DFT results

According to r2SCAN, Ba2Ag4SnGe3 in P-4m2 has a (ρλ)_max (worst transport axis) of 25.0 ×10⁻¹⁶ Ω m².
According to r2SCAN, Ti2Ru3Ge in Cmmm has a (ρλ)_max (worst transport axis) of 110 ×10⁻¹⁶ Ω m².
According to r2SCAN, VNi4Al5 in P4/mmm, tetragonal has a (ρλ)_max (worst transport axis) of 30.9 ×10⁻¹⁶ Ω m².
According to r2SCAN, TaPt6Ag in P4/mmm, tetragonal has a (ρλ)_max (worst transport axis) of 13.4 ×10⁻¹⁶ Ω m².
According to r2SCAN, Mg5In2 in Cmcm, orthorhombic has a (ρλ)_max (worst transport axis) of 20.1 ×10⁻¹⁶ Ω m².
According to r2SCAN, CaAgSn3 in Cmmm, orthorhombic has a (ρλ)_max (worst transport axis) of 51.4 ×10⁻¹⁶ Ω m².
At the r2SCAN level, YScAu6 in Pmm2, orthorhombic shows a (ρλ)_max (worst transport axis) of 20.4 ×10⁻¹⁶ Ω m².
According to r2SCAN, HfRuSn in Pnma, orthorhombic has a (ρλ)_max (worst transport axis) of 119 ×10⁻¹⁶ Ω m².
At the r2SCAN level, Y6MgZn2 in Immm, orthorhombic shows a (ρλ)_max (worst transport axis) of 56.9 ×10⁻¹⁶ Ω m².
At the r2SCAN level, Ce2AgS4 in Fdd2, orthorhombic shows a (ρλ)_max (worst transport axis) of 196 ×10⁻¹⁶ Ω m² and a transport spin polarisation of 78 %.
At the r2SCAN level, Pd9SnBi2 in P4/mmm shows a (ρλ)_max (worst transport axis) of 24.2 ×10⁻¹⁶ Ω m².
According to r²SCAN+U+rVV10, FrV2Cl8 in C2/m, monoclinic has a (ρλ)_max (worst transport axis) of 477 ×10⁻¹⁶ Ω m² and a transport spin polarisation of 100 %.